First-principles data

[r2SCAN+rVV10] a-Si₃N₄ surface bearing 4.3 NH₂ groups and 4.3 NH groups per nm², reaction N-H* + Hf(OiPr)4 → N-Hf(OiPr)3* + iPrOH (Hf(OiPr)4 = tetraisopropoxohafnium), cell footprint 2.33 nm² (remark: its edge-sharing tetrahedra may be unusually reactive; one patch of a glass that a learned potential made; the slab has a lower form): length of the new Hf-N bond in the product = 2.07 Å